RuTa₃ (P4/mmm) by DFT (r2SCAN) -> basal-plane ρλ 11.02 10⁻¹⁶ Ω m², (ρλ)_c 20.26 10⁻¹⁶ Ω m²
AgCd (P4/nmm) by DFT (r2SCAN) -> basal-plane ρλ 9.012 10⁻¹⁶ Ω m², (ρλ)_c 10.64 10⁻¹⁶ Ω m²
SrAu2MgSn (I-4m2) by DFT-PBEsol -> basal-plane ρλ 12.40 10⁻¹⁶ Ω m², (ρλ)_c 15.17 10⁻¹⁶ Ω m², Poisson's ratio (Voigt–Reuss–Hill average) 0.374, isotropic aggregate V_P 3.240 km/s, transverse acoustic velocity v_T in polycrystalline form 1.454 km/s, θ_D from elastic constants 170.1 K
Ni2SnSb (P-6m2), -1.2% biaxial strain in the (0001) plane by DFT-PBEsol -> basal-plane ρλ 7.994 10⁻¹⁶ Ω m², (ρλ)_c 14.29 10⁻¹⁶ Ω m², strain energy 2.976 meV per atom, direction-averaged in-plane stress σ_ip (positive for tension) -2.316 GPa
B₄MoSi (P6/mmm) by DFT-PBEsol -> basal-plane ρλ 6.043 10⁻¹⁶ Ω m², (ρλ)_c 9.678 10⁻¹⁶ Ω m², Poisson's ratio (Voigt–Reuss–Hill average) 0.277, isotropic aggregate V_P 8.037 km/s, transverse acoustic velocity v_T in polycrystalline form 4.462 km/s, θ_D from elastic constants 717.0 K
AgCu₂W (P4/mmm), same cell size and shape as WPd₂Ag by DFT-PBEsol -> basal-plane ρλ 8.939 10⁻¹⁶ Ω m², (ρλ)_c 17.65 10⁻¹⁶ Ω m²
AgScY₂ (P4mm) by DFT (r2SCAN) -> basal-plane ρλ 10.87 10⁻¹⁶ Ω m², (ρλ)_c 28.50 10⁻¹⁶ Ω m²
Ba2NiGe (R3m), on the lattice of Ba2PdGe by DFT (r2SCAN) -> basal-plane ρλ 37.39 10⁻¹⁶ Ω m², (ρλ)_c 138.1 10⁻¹⁶ Ω m²
Ir, uniaxial strain ε = -1.5% along [111] by DFT (r2SCAN) -> basal-plane ρλ 3.679 10⁻¹⁶ Ω m², (ρλ)_c 3.814 10⁻¹⁶ Ω m², strain energy 6.518 meV per atom, axial stress under uniaxial loading (tensile positive) -10.08 GPa
CuRhSi₂Y (I4̄m2) by DFT-PBEsol -> basal-plane ρλ 13.83 10⁻¹⁶ Ω m², (ρλ)_c 7.530 10⁻¹⁶ Ω m², Poisson's ratio (Voigt–Reuss–Hill average) 0.307, isotropic aggregate V_P 5.935 km/s, transverse acoustic velocity v_T in polycrystalline form 3.131 km/s, θ_D from elastic constants 416.3 K
hcp Cd, under 3 GPa by SOGGA -> basal-plane ρλ 12.54 10⁻¹⁶ Ω m², (ρλ)_c 9.858 10⁻¹⁶ Ω m²
W, +1% uniaxial deformation along [111], cell otherwise fixed by DFT (r2SCAN) -> basal-plane ρλ 9.021 10⁻¹⁶ Ω m², (ρλ)_c 9.182 10⁻¹⁶ Ω m², strain energy 2.063 meV per atom, axial stress under uniaxial loading (tensile positive) 4.433 GPa
HfCu2 (P6/mmm) by DFT (r2SCAN) -> basal-plane ρλ 14.30 10⁻¹⁶ Ω m², (ρλ)_c 11.28 10⁻¹⁶ Ω m²
RuPd (P4/nmm) by DFT-PBEsol -> basal-plane ρλ 4.198 10⁻¹⁶ Ω m², (ρλ)_c 10.38 10⁻¹⁶ Ω m²
CdPt₂Sc (I4̄m2), same cell size and shape as ScPt₂In by DFT-PBEsol -> basal-plane ρλ 14.56 10⁻¹⁶ Ω m², (ρλ)_c 15.88 10⁻¹⁶ Ω m²
Pt2Si (I4/mmm), -1% uniaxial strain along [001] by DFT (r2SCAN) -> basal-plane ρλ 17.00 10⁻¹⁶ Ω m², (ρλ)_c 6.091 10⁻¹⁶ Ω m², strain energy 1.021 meV per atom, axial stress under uniaxial loading (tensile positive) -1.983 GPa
AgBaN₂ (P4/mmm) by DFT (r2SCAN) -> basal-plane ρλ 10.08 10⁻¹⁶ Ω m², (ρλ)_c 17.97 10⁻¹⁶ Ω m²
CuIr₂Zr (P4/mmm) by BEEF-vdW -> basal-plane ρλ 8.833 10⁻¹⁶ Ω m², (ρλ)_c 21.93 10⁻¹⁶ Ω m²
Al₂IrV (P4/mmm) by DFT (r2SCAN) -> basal-plane ρλ 7.965 10⁻¹⁶ Ω m², (ρλ)_c 21.63 10⁻¹⁶ Ω m²
LaSc (P6̄m2) by DFT-PBEsol -> basal-plane ρλ 13.38 10⁻¹⁶ Ω m², (ρλ)_c 8.722 10⁻¹⁶ Ω m²
Mo, +1.6% (111) biaxial strain by DFT (r2SCAN) -> basal-plane ρλ 6.400 10⁻¹⁶ Ω m², (ρλ)_c 6.416 10⁻¹⁶ Ω m², direction-averaged in-plane stress σ_ip (positive for tension) 6.471 GPa
BaPd₂Si (R3̄m) by DFT-PBEsol -> basal-plane ρλ 8.180 10⁻¹⁶ Ω m², (ρλ)_c 67.11 10⁻¹⁶ Ω m², Poisson's ratio (Voigt–Reuss–Hill average) 0.360, isotropic aggregate V_P 3.765 km/s, transverse acoustic velocity v_T in polycrystalline form 1.760 km/s, θ_D from elastic constants 210.8 K
AlCoTi (I4mm), -1.5% uniaxial deformation along [001], cell otherwise fixed by DFT-PBEsol -> basal-plane ρλ 11.92 10⁻¹⁶ Ω m², (ρλ)_c 13.02 10⁻¹⁶ Ω m², strain energy 1.970 meV per atom, axial stress under uniaxial loading (tensile positive) -3.058 GPa
Pt3Li2 (P-3m1) by DFT-PBEsol -> basal-plane ρλ 5.933 10⁻¹⁶ Ω m², (ρλ)_c 318.4 10⁻¹⁶ Ω m², Poisson's ratio (Voigt–Reuss–Hill average) 0.313